Si self-diffusion along the Σ5 (210)[001] symmetric tilt grain boundary in diamond-cubic Si (charge 0) was studied in DFT-HSE06 (remark: not checked against measurements; a lower path may exist), where its diffusion barrier of the Si vacancy along [001] equals 1.96 eV, its diffusion barrier of the Si vacancy along [1-20] equals 2.20 eV, its migration energy of the Si self-interstitial atom (SIA) in the [001] direction equals 0.78 eV and its migration energy of the Si self-interstitial atom (SIA) in the [1-20] direction equals 0.79 eV.